W2SeTe3 (No. 11), 2D form, 2L by vdW-DF2 => theoretical band-gap energy 0.67 eV
Mo3Al8 (No. 12), Si(Al) (site 2 of 4), site fraction 1/24 by SG4 => density of states within about 0.4 eV of the Fermi energy 0.225 states/eV per atom
WMo2Se2Te4 (No. 187), P(Te) (site 2 of 2), site fraction 1/16 by rVV10 (remark: doubtful) => total spin moment ms of the cell 0.106 μ_B, largest atomic spin magnetic moment 0.014 μ_B
barium titanate (No. 6), V(O)^0 (next to 2 Ti), supercell size: 30 atoms by DFT-r2SCAN => total spin moment ms of the cell 1.974 μ_B, largest atomic spin magnetic moment 0.323 μ_B
Mg2NiSi (No. 194) by PET-OMat-S (machine-learned potential) => isotropic shear modulus μ (Hill approximation) 66.94 GPa, Hill Young's modulus EH 156.7 GPa, C11 212.4 GPa, C12 60.17 GPa, C13 31.99 GPa, C33 99.19 GPa
Zr2Ni2Ag (No. 127) by DFT-PBEsol => density of states within about 0.4 eV of the Fermi energy 0.753 states/eV per atom
WVS3Se (No. 44), Vac(W)^0, 24-atom simulation cell, with respect to the elemental phases by DFT-r2SCAN (remark: doubtful: it includes the strain energy of another functional's geometry) => formation energy 6.06 eV
ScAg4 (No. 87) by DFT-PBEsol => density of states within about 0.4 eV of the Fermi energy 0.336 states/eV per atom
platinum(II) sulfide (No. 84), W(Pt) (site 3 of 3), site fraction 1/16 by MACE-MPA-0 (machine-learned potential) => energy of substitution 1.81 eV
ScCuSe2 (P3m1), (11-20) surface, 3.9 Å film by DFT-HSE06 => average distance from each atom to its closest neighbor 2.449 Å, film thickness (nucleus to nucleus) 2.508 Å, shortest interatomic distance 2.417 Å
CsF2 (I4/mmm), (001) surface, 17.8 Å film by DFT-HSE06 => theoretical band-gap energy 0.00 eV
PdCu4 (No. 12) by DFT-HSE06 => density of states within about 0.4 eV of the Fermi energy 0.234 states/eV per atom
CsO3Cl(11-20) (No. 160), film thickness 6.3 Å by DFT-PBEsol => E_surf 0.14 J/m²
LaYPt2 (No. 38) by PET-OMAD-S (machine-learned potential) => isotropic shear modulus μ (Hill approximation) 22.29 GPa, Hill Young's modulus EH 61.89 GPa, Poisson's ratio νH in the Hill approximation 0.388, longitudinal wave speed cL in a polycrystal 3.307 km s⁻¹, transverse sound velocity vt of the polycrystalline aggregate 1.413 km s⁻¹, θD^el 167.2 K
Sc2Ni6Si(1 0 0) (No. 12), film thickness 8.3 Å by DFT-HSE06 => theoretical band-gap energy 0.00 eV
cubic spinel cadmium indate, Ga(In), 25% Ga doping by DFT-HSE06 => lattice parameter along the a axis 9.046 Å, avg. dopant–NN distance (6 neighbors) 2.040 Å, relative change in volume per atom -4.659 %
Sr2NiZn2P3 (P63/mmc), Au substituting for Zn, 1 in 12 by DFT-r2SCAN => lattice parameter along the a axis 4.015 Å, cell parameter along the c axis 23.24 Å, avg. dopant–NN distance (4 neighbors) 2.563 Å, relative change in volume per atom 0.519 %
Hf3Ti3GeSi2 (No. 157), Zr(Hf), site fraction 1/9 by DFT-r2SCAN => density of states within about 0.4 eV of the Fermi energy 0.595 states/eV per atom
Al4P3As (No. 156) by r2SCAN+rVV10 => theoretical largest energy gap near the Fermi level 1.987 eV, theoretical energy of the lowest unoccupied state relative to the highest occupied state 1.987 eV
SrBiO3(11-20) (No. 148), film thickness 6.1 Å by DFT-r2SCAN => electron affinity (EA) 4.16 eV
SrCaCr2O8(1 0 0) (No. 119), film thickness 7.4 Å by PBEsol+U => theoretical band-gap energy 2.91 eV
Pd2AuBi (Fm-3m) by DFT-r2SCAN => density of states within about 0.4 eV of the Fermi energy 0.346 states/eV per atom
Ca3FeN3 (P63/m) by PBEsol+DMFT => largest lasting magnetic moment of any d shell in the paramagnetic regime 2.539 μ_B, maximum short-time (τ = 0) d-shell moment 2.844 μ_B
Zr2AlC(11-20) (No. 166), film thickness 4.9 Å by DFT-PBEsol => E_surf 2.30 J/m²
Ba2HgAsBi(1 0 0) (No. 36), film thickness 7.2 Å by HSE12 => theoretical direct gap Eg,dir 1.332 eV
PtSSe (No. 166), Rh(Pt), site fraction 1/8 by r2SCAN+D3(BJ) => lattice parameter along the a axis 3.618 Å, cell parameter along the c axis 31.42 Å, avg. dopant–NN distance (6 neighbors) 2.426 Å, relative change in volume per atom -2.266 %
LaPd4Hg (F-43m) by DFT-PBEsol => average volume per atom 18.2 Å³ per atom
In3Al5N6P2 (No. 156) by r2SCAN+SOC => density of states within about 0.4 eV of the Fermi energy 0.053 states/eV per atom
Hf3PtSe8 (No. 12), V(Se)^0 (site 3 of 4), supercell size: 36 atoms by r2SCAN+D3(BJ) (remark: doubtful) => total spin moment ms of the cell 0.222 μ_B, largest atomic spin magnetic moment 0.085 μ_B
Ti6C3N2 (No. 12) by PET-MAD-S 1.6 (machine-learned potential) => enthalpy of formation -1.44 eV/atom
Ti5CrRh4(1 1 0) (No. 123), film thickness 8.4 Å by DFT-PBEsol => magnetization M 0.14 Bohr magnetons per atom
GaAl4N2P3(1 0 0) (No. 119), film thickness 5.4 Å by HISS => E_vac − E_VBM 4.72 eV